Calculated properties

- Pd2Ta3 [I4/mmm], +1% biaxial strain in the (001) plane: EAM (force field) V/N 17.4 Å3/atom
- CoB2O4 [C2/c]: HISS (remark: not the ground state) V/N 7.8 Å3/atom